Simulation summary

Within r²SCAN, a B–vacancy defect pair (B_{Al}–Vac_{N}) in wurtzite aluminum nitride (charge state -1) is found to have a Bader charge of Al (one atom 1.8 Å from the defect's centre) of 2.18 e, a Bader charge of N (mean over 2 atoms 2.2 Å from the defect's centre) of -2.37 e, a Bader charge of Al (one atom 2.5 Å from the defect's centre, the lower in value of 2 sorts there) of 1.70 e, a Bader charge of Al (one atom 2.5 Å from the defect's centre, the higher in value of 2 sorts there) of 1.76 e, a Bader charge of Al (one atom 2.7 Å from the defect's centre) of 2.39 e and a Bader charge of Al (one atom 2.9 Å from the defect's centre) of 2.40 e.

Within r²SCAN, an O atom (bonded to 2 In and 2 Zn; 3.94 Å from the defect) at interstitial H (charge +1; as a hydroxyl; nearest metals In at 2.6 Å, In at 2.6 Å, In at 2.7 Å, In at 2.8 Å and Zn at 3.5 Å) in amorphous multicomponent oxide with In, Ga and Zn cations in a mole ratio of 5:1:6 (remark: such values missed their lab check; a learned potential made the glass; includes a lasting rearrangement of the glass) is found to have a quadrupole coupling C_Q of ¹⁷O of -1.28 MHz and a field-gradient asymmetry η of 0.82.

Ti substituting for Al at the Σ3 (111)[1-10] symmetric tilt grain boundary in CsCl-type NiAl (1.76 solute atoms per nm²) was studied in GGA-PBEsol (remark: not checked against measurements), where its segregation energy from the same sort of site in bulk NiAl (negative if bound) (most stable site) equals -0.30 eV.

H out-diffusion at the Pd(111) surface (1.7 H atoms per nm², from the lowest-energy site 2.15–4.3 Å below the surface to the lowest-energy site up to 2.15 Å below it, without tunneling) was studied in BEEF-vdW + harmonic transition-state theory on rescaled rev-vdW-DF2 geometries and vibrations, where its log10 of the rate constant in s⁻¹ (200 °C) equals 10.0, its log10 of the rate constant in s⁻¹ (300 °C) equals 10.3 and its log10 of the rate constant in s⁻¹ (400 °C) equals 10.6.

Within ωB97M-V//r²SCAN+rVV10, the reaction O-H* + Mo(PhEt)2 → O-Mo(PhEt)(PhEt·H)* (Mo(PhEt)2 = bis(ethylbenzene)molybdenum) at a full inhibitor layer of (dimethylamino)trimethylsilane (bound by SiMe3(NMe2) + H* → SiC3H9* + C2H7N; 2.8 per nm²), less one molecule per cell, on a-SiO2 (4.1 OH/nm²) (simulation cell cross-section 1.45 nm²) (remark: not checked against measurements; one patch of a glass that a learned potential made; the slab has a lower form) is found to have a reaction energy (from the separated reactants to the adsorbed products) of -0.15 eV.

Within RPBE-D3//r²SCAN+rVV10, SiH3(NMe2) adsorbed on Si(111), with one H on each top Si atom (non-dissociative adsorption, θ = 0.87 nm⁻²) (remark: not checked against measurements) is found to have an adsorption energy (negative if bound) of -0.31 eV.

Within r²SCAN, an O atom (bonded to 2 In and 2 Zn; 3.87 Å from the defect) at an O vacancy holding two H (charge 0; as two H on metals; the missing O was bonded to 1 In and 3 Zn; nearest metals Zn at 1.9 Å, Zn at 2.1 Å, Zn at 2.2 Å, In at 2.3 Å and Zn at 3.0 Å) in amorphous InZnO_x (In/Zn = 1/3) (remark: not checked against measurements; a learned potential made the glass; with the core hole its sign may differ) is found to have an initial-state O 1s binding-energy shift (relative to its element's mean in the defect-free film) of -0.34 eV and an initial-state O 1s binding-energy shift (relative to the same atom without the defect) of 0.00 eV.

Within HISS, intact In–O bond near the amorphous Al2O3/amorphous InGaZnO4 interface (3.3 Å into the amorphous InGaZnO4 from interface 2, total charge 0, reaction: In-O + H2 → In-H + H-O) (remark: one path at one site in one model; may include a change elsewhere in the stack; not checked against measurements) is found to have a forward barrier of 1.05 eV.

the gas-phase dissociative ionization e⁻ + SiMeCl → SiCl + CH3⁺ + 2 e⁻ was studied in PBE0-D3(BJ)//ωB97X-D3(BJ) (remark: not checked against measurements), where its thermochemical threshold energy at 0 K equals 13.03 eV.

one CO molecule on freestanding O-doped porous graphene (pore of one missing six-atom ring, 6 substitutional O atoms at the rim) was studied in rev-vdW-DF2 on r²SCAN+rVV10 geometries (remark: r2SCAN+rVV10 missed its lab check on the few such cases measured), where its adsorption energy (in its physisorption well, negative if bound) equals -0.142 eV.

An O atom (neighbours Ga at 1.83 Å (which has 4 O), Zn at 1.95 Å (4 O), Zn at 1.97 Å (4 O); 2.98 Å from the defect) at an O vacancy holding one H (charge -1; as H on metal; the missing O was bonded to 1 In, 1 Ga and 1 Zn; nearest metals Ga at 1.7 Å, In at 2.1 Å, Zn at 2.5 Å, Ga at 2.9 Å and Ga at 3.1 Å) in amorphous multicomponent oxide with In, Ga and Zn cations in a mole ratio of 1:2:1 was studied in r²SCAN (remark: such values missed their lab check; a learned potential made the glass; it may ionize in a larger cell; metals trap two of the electrons, and in HSE06 such forms are almost never as stable as charge +1), where its quadrupole coupling C_Q of ¹⁷O equals 5.45 MHz and its field-gradient asymmetry η equals 0.38.

[Ru(H2P2O7)(H2O)5]⁺(aq) (octahedral, doublet, ligand bound by 1 phosphoryl O, protonated at phosphoryl O ×2; ligand, in any protonation state: pyrophosphate) was studied in ωB97M-V/SMD//B3LYP-D4 with no outer waters, where its Wiberg bond order from Ru to the ligand's phosphoryl O equals 0.50, its lowest Wiberg bond order from Ru to water equals 0.34 and its highest Wiberg bond order from Ru to water equals 0.45.

gaseous LuO (name: lutetium monoxide) was studied in r²SCAN-D4//ωB97X-D3(BJ) (remark: not checked against measurements), where its vertical ionization energy equals 6.88 eV, its adiabatic ionization energy equals 6.86 eV, its vertical electron affinity equals 1.35 eV, its adiabatic electron affinity equals 1.38 eV and its anion vertical detachment energy equals 1.41 eV.

gaseous Cu(CNMe) (name: (methyl isocyanide)copper) was studied in ωB97M-V without VV10//ωB97X-D3(BJ) (remark: not checked against measurements), where its mean static electronic polarizability equals 14.0 Å³.

The reaction Cl(g) → Cl(surface) on otherwise bare NiSi(010) slab (Pnma, with b the smallest lattice parameter) carrying 3.5 Cl adatoms per nm² (1.13 nm^2 surface supercell) was studied in r²SCAN+rVV10 (remark: not checked against measurements; the starting surface has a lower form), where its mean reaction energy (from zero up to this coverage) equals -3.79 eV.

an isolated neutral Na–Lu atom pair (lowest-energy spin-unrestricted solution found) was studied in scalar-relativistic CCSD(T) (remark: unlike r2SCAN's), where its net number of unpaired spins (0.8 Å apart) equals 2, its net number of unpaired spins (0.9 Å apart) equals 2, its net number of unpaired spins (1 Å apart) equals 2, its net number of unpaired spins (1.1 Å apart) equals 2, its net number of unpaired spins (1.2 Å apart) equals 2 and its net number of unpaired spins (1.3 Å apart) equals 2.